Calculated properties

PdCr₂Se₆ (P3̄1m, #162), under 2 GPa pressure
functional: MS-B86bl
density of states within about 0.2 eV of the Fermi level: 0.385 states/eV per atom
spin polarisation near the Fermi level: 29.58 %
largest spin moment on one atom: 2.795 μB

Al₃NiPt₂Hf₃ (P6̄2m, #189)
functional: LDA
volume: 16 Å³/atom

Nb₅Te₂ (I4/mmm, #139)
functional: PBEsol+DMFT
largest lasting moment of a d shell in the paramagnet: 0.103 μB
largest instantaneous moment of a d shell: 1.753 μB
mass enhancement of the quasiparticles: 1.107

Hf2NbMo3 (R-3m), -2% biaxial strain in the (0001) plane
functional: r2SCAN
density of states within about 0.2 eV of the Fermi level: 0.558 states/eV per atom
energy relative to the unstrained cell: 15.44 meV/atom
mean in-plane stress, positive in tension: -6.807 GPa

TaWSi₄C₆ (P3m1, #156)
functional: PBEsol
volume: 11 Å³/atom

Mg2Be2ZnTe5 (R3m), at 2 GPa
functional: HSE06
calculated band gap: 0.0 eV

CrPt5 (P4/mmm)
functional: r2SCAN
magnetic moment: 0.4 μB/atom

GaAl₂InSb₃As (Pm, #6), (001)-plane biaxial strain: +2%
functional: PBEsol
volume: 29 Å³/atom